Simulation summary

Within r2SCAN+rVV10 + harmonic transition-state theory on rescaled r2SCAN geometries and vibrations, fluorine hopping between interstitial positions in Ti2N in P42/mnm (along [001], the fastest diffusion direction) (remark: not checked against measurements) is found to have a common logarithm of the diffusion constant in m² s⁻¹ at 100 °C of -9.3, a common logarithm of the diffusion constant in m² s⁻¹ at 400 °C of -8.4, a common logarithm of the diffusion constant in m² s⁻¹ at 800 °C of -7.9, an Arrhenius activation energy E_a of diffusion at 400 °C of 0.15 eV and a log₁₀[D₀/(m² s⁻¹)] at 400 °C of -7.2.